DFT results

| Crystal | Space group | Functional | Result |
|---|---|---|---|
| Si₄Zr₅ | Pnma | DFT (r2SCAN) | shear modulus 85 GPa; Young's modulus 212 GPa |
| Ba₄Cu₃Si | Amm2 | DFT (r2SCAN) | bulk modulus 22 GPa |
| MgO₆V₂ | Pbca | r2SCAN+U, with faces that a learned potential relaxed and DFT didn't | formation energy of a 5 nm particle, from slabs that a learned potential relaxed and DFT didn't -2.474 eV per atom |
| CCa₂HfN₂O₂Y₂ | I4/mmm | DFT (r2SCAN) | density 6.08 g/cm³; energy above competing phases 67 meV/atom; cohesive energy 6.39 eV/atom; states at Fermi level 0.03 per eV per atom |